Calculations on the point defect Al_C in 4H-silicon carbide (4H polytype, hexagonal (h) C site, charge -1, no free-carrier scattering, 1e20 defects/cm³, averaged over directions) with r²SCAN + T-matrix and Boltzmann transport (remark: this method missed its lab check on dopants that give free carriers; the defect's scattering is probably a little low) yield a thermal conductivity (lattice part, 200 K) of 370 W/m-K, a thermal conductivity (lattice part, 400 K) of 148 W/m-K and a thermal conductivity (lattice part, 600 K) of 98.0 W/m-K.